First-principles data

compound & system & functional & remark & core-level Ru 3d5/2 binding energy (from the Fermi level, calibrated to one measured line) [eV] & core-level Ru 3d5/2 binding-energy shift (relative to the substrate's own line) [eV] \\
\hline
0.25 ML O(hcp)/Ru(0001)-(2×2) & surface Ru atom (bonded to 9 Ru, and to O of the adsorbate; 1.2 Å below the adsorbate-free surface's top heavy atom) beside intact adsorbed BuPO3H2, adsorbed at an areal density of 0.57/nm² & PBEsol ΔSCF on r2SCAN+rVV10 geometries & its lab check passed, but had no case like this & 279.85 & -0.14 \\